HISS predicts that wolframite-type indium tantalate has a theoretical widest gap in the density of states around EF of 6.229 eV and a theoretical E_LUMO − E_HOMO of 6.229 eV.
DFT-r2SCAN gives a (110) slab of CaV₂O₆ (calcium metavanadate) in C2/c (14.0 Å thick layer) an IP of 7.09 eV.